First-principles data

Calculations on Al<sub>7</sub>GaN<sub>4</sub>P<sub>4</sub> (space group Pm) (pressure: 4 GPa) with PBEsol yield a cell parameter a of 5.929 Å, a b lattice parameter of 3.431 Å, a length of lattice vector c of 11.37 Å, a density ρ of 3.149 g/cm3, an average distance from each atom to its closest neighbor of 2.032 Å and a shortest center-to-vertex distance in the P coordination polyhedron of 2.213 Å.
With PBE+U, we obtain for SrGd<sub>2</sub>AlP<sub>3</sub> (space group Cmce) a cell parameter a of 18.46 Å, a b lattice parameter of 6.038 Å and a length of lattice vector c of 11.93 Å.